According to DFT (PBE), monoclinic ordered TiSi₀.₅Ge₀.₅ [C2/m] has a ΔEf of -0.49 eV per atom.

At the DFT (LDA) level, orthorhombic InGaAsSb [Pmm2] (remark: doubtful: it includes the strain energy of another functional's geometry) shows a ΔEf of -0.10 eV per atom.

According to DFT (PBE), Hf2Ti2NbC5 [Imm2] (remark: doubtful: it includes the strain energy of another functional's geometry) has a ΔEf of -0.85 eV per atom.

According to DFT (r2SCAN), rhombohedral ordered SnSe₁.₇₅S₀.₂₅ [R3m] (remark: doubtful: it includes the strain energy of another functional's geometry) has a ΔEf of -0.43 eV per atom.